First-principles data

r2SCAN predicts that C diffusion in fcc Ir along the Σ3 (111) symmetric tilt grain boundary with tilt axis [1-10] (remark: this method missed its lab check) has a segregation energy from the energetically most favorable site in bulk iridium (negative if exothermic) of 0.02 eV.